Task: estimate the transition-state theory on rev-vdW-DF2//r2SCAN+rVV10 result for the reaction O-H* + Ta(NMe2)5 → O-Ta(NMe2)4* + HNMe2 (Ta(NMe2)5 = pentakis(dimethylamido)tantalum) at a full inhibitor layer of (dimethylamino)trimethylsilane (bound by SiMe3(NMe2) + H* → SiC3H9* + C2H7N; 0.7 per nm²) on methylated amorphous SiO2 with 2.8 Si-CH3/nm² and 1.4 OH/nm² (model of SiOCH) (surface cell area 1.45 nm², p = 10 Pa) (remark: not checked against measurements; one patch of a glass that a learned potential made; the slab may have a lower form; with estimated vibrations).
Answer: kB T² d ln k/dT for the reaction from the adsorbed state at 250 °C 0.85 eV, log10 of the first-order rate constant for reaction of the adsorbed species, in s⁻¹, at 250 °C 5.6, log10 of the back-reaction rate constant in s⁻¹ at 250 °C 6.1 and lg of the reactive collision probability at the surface at 250 °C -8.5